| crystal | symmetry | case | method | remark | result |
|---|---|---|---|---|---|
| Ca2MgAl2Si3O12 | P-1 | (010) surface, ending in 2 O over MgAlO2, from the bulk band edges | HSE | - | ionization potential 8.46 eV |
| SbSc₅Te₅ | C2/m | - | r2SCAN+rVV10 | - | nearest neighbours (Sc–Te) 2.87 Å; nearest neighbours (Sc–Sb) 2.88 Å |
| karrooite (magnesium dititanate) | Cmcm | vacancy-mediated Mg self-diffusion, ion charge: 2, path: the easiest | r2SCAN on a learned potential's paths | - | migration barrier 1.10 eV |
| CdHgS₂ | Pna2₁ | Sᵢ defect, growth conditions giving the lowest defect formation energy | r2SCAN+rVV10 with HSE06 band edges | - | formation energy with Fermi level in mid gap 1.26 eV |
| delafossite CuLaO₂ | - | Oᵢ defect | r2SCAN with HSE06 band edges | further charges may be stable | unpaired electrons (charge 0) 2; unpaired electrons (charge -1) 1; unpaired electrons (charge -2) 0.00 |
| MoS₄W (010) | Cmm2 | terminated by 2 S, with WMo beneath, from the bulk band edges | r2SCAN+rVV10 | - | ionization potential 5.43 eV |
| β-Li3PO4 | Pmn21 | S on O's site, site 4b at 0.21 0.69 0.4 | r2SCAN with HSE06 band edges | - | unpaired electrons (charge +2) 2; unpaired electrons (charge +1) 1; unpaired electrons (charge 0) 0.00; unpaired electrons (charge -2) 0.00 |
| copper selenophosphate (Cu₃PSe₄) | I-42m | (110) face, CuPSe₂-terminated, with Se beneath | r²SCAN | - | work function 5.61 eV |